Simulation summary

According to r2SCAN, Mg4Pd5Al intermetallic in P4/mmm has a ⟨q_Bader⟩(Mg) of 1.58 e, a ⟨q_Bader⟩(Pd) of -1.64 e and a ⟨q_Bader⟩(Al) of 1.87 e.
At the r2SCAN level, Y3Sc intermetallic in Pmmn shows a ⟨q_Bader⟩(Y) of 0.25 e and a ⟨q_Bader⟩(Sc) of -0.74 e.